Calculated properties

orthorhombic WMoB in Cmcm, orthorhombic; PBEsol; polycrystalline transverse sound velocity 3.715 km/s; Debye temperature (elastic) 536.3 K
orthorhombic CaLi2GeSe2S2 in Fmm2, orthorhombic; PBEsol; polycrystalline transverse sound velocity 2.349 km/s; Debye temperature (elastic) 284.3 K
tetragonal Ag3Co4Ti in I4/mmm, tetragonal; r2SCAN (remark: doubtful); polycrystalline transverse sound velocity 2.519 km/s; Debye temperature (elastic) 348.0 K
monoclinic Sc3In2YO6 in C2/m, monoclinic; MACE-MPA-0 (machine-learned potential); polycrystalline transverse sound velocity 2.904 km/s; Debye temperature (elastic) 380.8 K
orthorhombic Ga3Fe2Mn in Cmmm, orthorhombic; PBEsol; polycrystalline transverse sound velocity 2.870 km/s; Debye temperature (elastic) 411.4 K
MgZnSn2As4 in I-4; PBEsol; polycrystalline transverse sound velocity 2.287 km/s; Debye temperature (elastic) 255.9 K
orthorhombic AuRhWV in Pmmm, orthorhombic; HSE06; polycrystalline transverse sound velocity 2.938 km/s; Debye temperature (elastic) 399.4 K
orthorhombic Li4Na2PSb in Pmm2, orthorhombic; PBEsol; polycrystalline transverse sound velocity 2.477 km/s; Debye temperature (elastic) 300.6 K
tetragonal Zr2Sc8CdMg in I4/mmm, tetragonal; PET-MAD-S 1.6 (machine-learned potential); polycrystalline transverse sound velocity 2.571 km/s; Debye temperature (elastic) 295.9 K
orthorhombic NiRhWV in Pmmm, orthorhombic; HSE12; polycrystalline transverse sound velocity 3.209 km/s; Debye temperature (elastic) 454.4 K
monoclinic Fr2PI3Br2 in Cm, monoclinic; PBE0; polycrystalline transverse sound velocity 0.920 km/s; Debye temperature (elastic) 83.54 K
monoclinic Sr2Ba2AsSbBr2 in P2/m, monoclinic; PBEsol; polycrystalline transverse sound velocity 1.821 km/s; Debye temperature (elastic) 181.3 K
triclinic LiCsTeBrCl5 in P1, triclinic; PET-OMAD-S (machine-learned potential); polycrystalline transverse sound velocity 1.247 km/s; Debye temperature (elastic) 129.8 K
triclinic Fe2AsPTe2 in P-1, triclinic; HSEsol; polycrystalline transverse sound velocity 3.845 km/s; Debye temperature (elastic) 495.4 K
monoclinic PdKRbBr2Cl2 in P2/m, monoclinic; AM05; polycrystalline transverse sound velocity 1.472 km/s; Debye temperature (elastic) 151.1 K
orthorhombic Bi2S2Se in Immm, orthorhombic; PBEsol; polycrystalline transverse sound velocity 1.435 km/s; Debye temperature (elastic) 155.6 K